Formula  Space group  Case  Functional  Remark  Result
GaIr2Ti  #139  (100) surface plane, 8.1 Å thick layer  optPBE-vdW  doubtful  density of states within about 0.2 eV of the Fermi level 0.660 states/eV per atom
CrB-type GeSr  #63  (001) surface plane, 10.3 Å thick layer  DFT-LDA  -  density of states within about 0.2 eV of the Fermi level 0.446 states/eV per atom
Ir2Si  Pnma  (010) surface, 8.0 Å film  DFT (PBEsol)  -  density of states within about 0.2 eV of the Fermi level 0.826 states/eV per atom
C2TiZr  #166  (11-20) surface plane, 8.0 Å thick layer  DFT-LDA  -  density of states within about 0.2 eV of the Fermi level 0.438 states/eV per atom
Cu3Pd  #194  (10-10) surface plane, 9.0 Å thick layer  DFT (PBEsol)  -  density of states within about 0.2 eV of the Fermi level 0.297 states/eV per atom
Ag6Au3In2  #12  (100) surface plane, 8.7 Å thick layer  DFT (r2SCAN)  doubtful  density of states within about 0.2 eV of the Fermi level 0.251 states/eV per atom
Ag2CuSbSe4  I-42m  -  DFT (PBEsol)  -  density of states within about 0.2 eV of the Fermi level 0.360 states/eV per atom; shear modulus (Hill average) 13.84 GPa; Young's modulus (Hill average) 38.53 GPa; elastic constant C11 68.64 GPa; elastic constant C12 51.55 GPa; elastic constant C13 55.53 GPa
Pt5Rh  #65  (100) surface plane, 5.8 Å thick layer  DFT (r2SCAN)  doubtful  density of states within about 0.2 eV of the Fermi level 1.754 states/eV per atom
Au4Sc5Zr  #123  (110) surface plane, 9.4 Å thick layer  hybrid DFT (HSE06)  -  density of states within about 0.2 eV of the Fermi level 0.670 states/eV per atom
Ni3AgAl4  P4/mmm  (110) surface, 10.2 Å film  DFT (r2SCAN)  -  density of states within about 0.2 eV of the Fermi level 0.370 states/eV per atom
TiW2  #139  (110) surface plane, 11.1 Å thick layer  DFT-LDA  -  density of states within about 0.2 eV of the Fermi level 0.938 states/eV per atom
Mn2ZnZr3  #123  (110) surface plane, 4.5 Å thick layer  DFT (PBEsol)  -  density of states within about 0.2 eV of the Fermi level 1.357 states/eV per atom; spin polarisation near the Fermi level -25.92 %; largest spin moment on one atom 1.909 μB
ZrTi2WN2  Amm2  (010) surface, 3.5 Å film  DFT (PBEsol)  -  density of states within about 0.2 eV of the Fermi level 1.080 states/eV per atom
CoGaPtTi  #119  (100) surface plane, 5.8 Å thick layer  DFT (PBEsol)  -  density of states within about 0.2 eV of the Fermi level 0.979 states/eV per atom
Ag3CoCu2  #12  (100) surface plane, 16.4 Å thick layer  HSE12  -  density of states within about 0.2 eV of the Fermi level 0.236 states/eV per atom; spin polarisation near the Fermi level -6.24 %; largest spin moment on one atom 2.011 μB
Ti2FeIr  P4/mmm  -  DFT (PBEsol)  -  density of states within about 0.2 eV of the Fermi level 0.696 states/eV per atom; mean Fermi velocity 3.283 10⁵ m/s; spin polarisation near the Fermi level 43.08 %; shear modulus (Hill average) 84.34 GPa; Young's modulus (Hill average) 224.0 GPa; elastic constant C11 345.7 GPa
AlNiYb  #189  (10-10) surface plane, 17.1 Å thick layer  DFT (r2SCAN)  doubtful  density of states within about 0.2 eV of the Fermi level 1.671 states/eV per atom
RuTa5  #123  (110) surface plane, 11.3 Å thick layer  rev-vdW-DF2  -  density of states within about 0.2 eV of the Fermi level 0.971 states/eV per atom
Ca3Ag2  P4/mbm  -  DFT (r2SCAN)  -  density of states within about 0.2 eV of the Fermi level 0.735 states/eV per atom
Ir5MgW4  #123  (110) surface plane, 7.9 Å thick layer  hybrid DFT (HSE06)  -  density of states within about 0.2 eV of the Fermi level 0.636 states/eV per atom
MoRu4Al3  I4/mmm  (100) surface, 6.4 Å film  DFT (PBEsol)  -  density of states within about 0.2 eV of the Fermi level 0.962 states/eV per atom
Nb7Ta  #139  (100) surface plane, 6.9 Å thick layer  DFT (r2SCAN)  doubtful  density of states within about 0.2 eV of the Fermi level 1.188 states/eV per atom
Hf2MoPd  #123  (110) surface plane, 4.7 Å thick layer  HISS  -  density of states within about 0.2 eV of the Fermi level 0.765 states/eV per atom
Pt4Si3Sr2  #119  (100) surface plane, 6.2 Å thick layer  DFT (PBEsol)  -  density of states within about 0.2 eV of the Fermi level 0.624 states/eV per atom